Computed values

PET-OMat-S (machine-learned potential) run on Ir2CoPtSi2 (space group P3m1) finished: G_Hill = 46.32 GPa, Hill-averaged Young's modulus = 129.8 GPa, elastic stiffness c11 = 322.4 GPa, elastic stiffness c12 = 254.8 GPa, elastic stiffness c13 = 166.0 GPa, elastic stiffness c33 = 238.3 GPa
DFT-r2SCAN run on CaCl6Ti (space group R-3, No. 148) finished: enthalpy of formation = -2.11 eV atom⁻¹